Simulation summary

optB88-vdW//rev-vdW-DF2 gives the reaction Mo(PhMe)2* → Mo(cyclo[C(CH2)CHCHCHCHCH])(PhMe)* + H* on Mo(110) precovered with 9.1 H per nm² (slab cell with a surface area of 1.75 nm²) (remark: the same calculation in rev-vdW-DF2 missed its lab check on clean surfaces' barriers; any barrier to entering the layer is left out) a transition-state energy relative to the gas-phase reactant of -1.27 eV.
rev-vdW-DF2 gives the reaction Ru(CH2CHCHCH2)(PhEt)* → Ru(cyclo[C(CH2CH2)CHCHCHCHCH])(CH2CHCHCH2)* + H* on Ru(10-15) precovered with 5.9 NH per nm² (1.69 nm² cell, PhEt: ethylbenzene) (remark: this method missed its lab check on clean surfaces' barriers; the barrier may be far too high, as the path may not begin at the reactant's lowest pose; the layer rearranges into a higher form than its reference, and a lower one may exist; the search may have missed a lower arrangement of the layer) a transition-state energy relative to the gas-phase reactant of -1.89 eV.